Calculated properties

In4Sn (C2/m) (+1.5% biaxial strain in the (001) plane) was studied in r²SCAN, where its density of states within about 0.2 eV of the Fermi level equals 0.437 states/eV per atom and its mean in-plane stress, positive in tension equals 1.137 GPa.